InAuNi in Imma, orthorhombic; r²SCAN; a-axis length: 5.530 Å; length of lattice vector b: 6.640 Å; lattice parameter c: 5.980 Å; density ρ: 11.21 g/cm^3; average nearest-neighbor distance: 2.627 Å
Zr3C2 in P-3m1, trigonal; r²SCAN; density of states within about 0.2 eV of the Fermi energy: 0.515 states/eV per atom; direction-averaged Drude plasma frequency: 3.428 eV; ab-plane unscreened plasma frequency: 3.826 eV; c-axis Drude plasma frequency: 2.446 eV; (ρλ)_avg over directions: 16.31 10⁻¹⁶ Ω m²; bulk resistivity × MFP, basal plane: 13.06 10⁻¹⁶ Ω m²
Al5Nb in P6_322, hexagonal; PBEsol; ΔH_f: -0.21 eV atom⁻¹
Sr2TeI2 in P-3m1, trigonal, under biaxial strain of -1% in the (0001) plane; r²SCAN+D3(BJ); E_strained − E_unstrained: 1.008 meV per atom; mean in-plane stress σ_∥ (positive = tensile): -0.386 GPa